Calculated properties

Q: What does HSE06 hybrid DFT give for an Al_B-Al_B pair in h-BN [P63/mmc, hexagonal] (at the measured lattice, charge +1, spin 1/2, about C2 symmetry, nucleus: B with 3 N at 1.43 to 1.45 Å, 3.7 Å from the atom with the most spin, mean of 2 alike) (remark: in a test radical the isotropic part was over 25% off the all-electron value)?
A: The principal ¹¹B hyperfine value (smallest in size) is -0.21 MHz, the principal ¹¹B hyperfine value (middle in size) is 0.27 MHz, the principal ¹¹B hyperfine value (largest in size) is 2.13 MHz and the core-polarization part of the isotropic ¹¹B hyperfine coupling is -0.01 MHz.